DFT results

Zirconium incorporated on the scandium sublattice (3-fold site) in Sc4InN3 [P63/mmc] (1 in 24) was studied in HSE06 hybrid DFT, where its DOS within ~0.4 eV of E_F equals 0.212 states/eV per atom.

Within DFT (PBEsol), cadmium incorporated on the gallium sublattice (site 3 of 6) in Ga3N2As [P3m1] (1 in 18) is found to have a DOS within ~0.4 eV of E_F of 0.085 states/eV per atom.